{"compound": "CaF2 (111) on top of CoSi2 (111)", "method": "r2SCAN+rVV10", "remark": "an idealized interface; this method failed its lab check", "relaxed-ion interfacial 1/C [m²/F]": -5.4, "ΔEOT (relaxed ions) [Å]": -1.9}
{"compound": "Si (100) covered by WIr3", "method": "r2SCAN with HSE06 band edges", "remark": "this method failed its lab check", "barrier height ΦBn [eV]": 0.67, "barrier height ΦBp [eV]": 0.45}